The Si_Hf–N_i complex in baddeleyite-type hafnia (charge +1, atom: O with 1 N at 1.42 Å and 2 Hf at 2.11 to 2.26 Å, 1.4 Å from the defect) was studied in HSE06 ΔSCF on r2SCAN geometries (remark: such values missed their lab check), where its ΔE_B(O 1s) relative to the same site in the perfect lattice equals 2.12 eV and its O 1s BE shift referenced to the mean over O sites in the pristine host equals 1.86 eV.

An O atom (bonded to 3 In at 2.08 to 2.14 Å) in a-In–Ga–Zn–O with cation ratio In:Ga:Zn = 2:1:1 (no defects, quench #1) was studied in HSE06 on r2SCAN geometries (remark: such values missed their lab check; a learned potential made the glass), where its ¹⁷O C_Q equals 5.73 MHz.

Within r2SCAN+rVV10, the reaction Ru(tmm)(CO)3 → Ru(tmm)(CO)2* + CO (Ru(tmm)(CO)3 = tricarbonyl(trimethylenemethane)ruthenium) at a full inhibitor layer of (dimethylamino)trimethylsilane (bound by SiMe3(NMe2) + H* → SiC3H9* + C2H7N; 3.9 per nm²), less one molecule per cell, on a-Ta2O5 (4.7 OH/nm²) (A = 1.27 nm² per cell) (remark: not checked against measurements; one patch of a glass that a learned potential made; the slab has a lower form) is found to have a TS energy relative to separated reactants of 1.61 eV, an activation energy E_a referenced to the adsorbed state of 2.09 eV, a shift of the transition-state energy by the inhibitor, inhibited less uninhibited surface, each at its best site of 0.92 eV, an E(adsorbed products) − E(separated reactants) of 1.38 eV and a reaction energy including product desorption, relative to the separated reactants of 1.39 eV.

The H_i defect in cubic diamond (carbon) (in the lowest-energy configuration along its migration path) was studied in HSE (remark: the same calculation in r2SCAN missed its lab check), where its defect relaxation volume in charge state -1 at E_F = E_VBM equals 5.3 Å^3 and its ΔV_rel (q = -1, E_F = E_C) equals 4.5 Å^3.

the gas-phase reaction Ti(NEtMe)4 + HF → TiF(NEtMe)3 + HNEtMe was studied in r2SCAN-D4//PBE0-D3(BJ) (remark: not checked against measurements; the reactants first form a complex; the barrier from the reactants' complex may be much higher), where its ΔH‡ (298 K), one step, relative to separated reactants equals -52.3 kJ/mol.

Within ωB97M-V/SMD//B3LYP-D4, the reaction in water in which HOCl oxidizes the Si–H bond of SiH(SiH3)2–H (a molecular model of silicon) (+3 explicit H2O, 1 M etchant, 1-step oxidation) (remark: this method missed its lab check; the change with temperature is unreliable; B3LYP-D4 and ωB97M-V disagree, so the saddle may be misplaced) is found to have a Gibbs free energy barrier at 80 °C (largest rise from the reactants or any preceding minimum) of 158.3 kJ/mol and a log10 of the per-bond transition state theory rate in s⁻¹ at 80 °C in 1 M etchant of -10.5.

Within r2SCAN+rVV10//rev-vdW-DF2, Ti(NH3)I3(a) → Ti(NH2)I3(a) + H(a) on TiN(100)-N/Ti (remark: this method puts whole depositions too far uphill) is found to have a reaction energy at infinite separation of the adsorbed species of -0.60 eV.

Within HSE, the tetragonal (P42/nmc) phase of Hf0.25Zr0.75O2 doped with Gd on 12.5% of cation sites, with 3.12% of the O sites vacant for charge compensation (fully relaxed Zr21Hf7Gd4O62 supercell, one special quasi-random structure) (remark: not checked against measurements; the tetragonal cell is distorted, and is tetragonal only on average) is found to have a smallest pseudocubic lattice constant of 5.134 Å, a middle pseudocubic lattice parameter of 5.137 Å and a longest pseudocubic lattice parameter of 5.164 Å.

Within PBEsol ΔSCF on r2SCAN+rVV10 geometries, a surface O atom (bonded to 3 Mo, and to Mg of the adsorbate; 0.1 Å above the adsorbate-free surface's top heavy atom; one of 2 alike) beside intact adsorbed MgCp2 on 0.5 ML O(3-fold hollow)/Mo(110)-(2×1) (surface coverage 0.89 nm⁻²) (remark: its lab check passed, but had no case like this; partly dissociated, with a bond stretched by over 18%) is found to have a BE(O 1s) relative to the Fermi edge with single-line experimental calibration of 530.65 eV.

An In atom (neighbours O at 2.07, 2.09, 2.12, 2.19 and 2.20 Å; nearest metal Ga at 3.00 Å; 4.5 Å from the defect) at an O vacancy (charge +1; the missing O was bonded to 3 Ga; nearest metals Ga at 1.7 Å, Ga at 2.1 Å, Ga at 2.4 Å, Ga at 3.4 Å and In at 3.6 Å) in a-In–Ga–Zn–O with cation ratio In:Ga:Zn = 1:4:1 was studied in HSE06 on r2SCAN geometries (remark: a learned potential made the glass; this form is never the stable one in HSE06), where its site-projected s spin magnetisation (PAW sphere) equals 0.002 electrons, its p-orbital spin population in the atom's PAW sphere equals 0.001 electrons and its spin-up minus spin-down d occupation in the atom's PAW sphere equals 0.001 electrons.

Within GGA-PBEsol, lanthanum-doped wurtzite GaN (8.33% of cation sites) (single-domain (0001) epitaxial film, 0% biaxial strain, alloy modeled by one Ga44La4N48 SQS) (remark: not checked against measurements) is found to have a C11 of 288 GPa, a C12 of 124 GPa, a C13 of 100 GPa, a C33 of 316 GPa and a C44 of 75 GPa.

Within LDA, Ba-doped SrTiO3 perovskite (3 Ba replacing Sr per 4 f.u.) (lowest arrangement found, (111) film at -2% biaxial strain, space group Pm, pseudocubic axes a ≤ b ≤ c) (remark: the same calculation in PBEsol on the r2SCAN+rVV10 structure missed its lab check; for one orientation of the dopants) is found to have a high-frequency dielectric constant along a of 6.53, an ε_∞ along b of 6.53 and a c-axis electronic dielectric constant of 6.53.